Computed values

When VTaS₅ (space group Pm) (under 1 GPa) is calculated with PBE, the lattice parameter a is 4.598 Å, the unit-cell parameter b is 4.403 Å, the lattice parameter c is 7.491 Å, the density ρ is 4.303 g/cm^3, the avg. NN distance rNN is 2.317 Å and the smallest first-neighbour distance of sulfur is 2.205 Å.

When SnPb₂Hg (space group Cm) (under 3 GPa) is calculated with PBEsol, the distance from lead to the furthest atom in its first coordination sphere is 3.473 Å and the volume change is -5.183 %.

When Mo₄S₄SeTe₃ (space group Pm) (+1% biaxial strain parallel to (001)) is calculated with PBE0@PBE, the calculated min. direct gap is 2.188 eV.

We ran PBEsol on Zn₄Cd₃MgO₈ (space group P3m1) (-1% biaxial strain parallel to (0001)) and found that its cell volume per atom is 13.3 A^3/atom.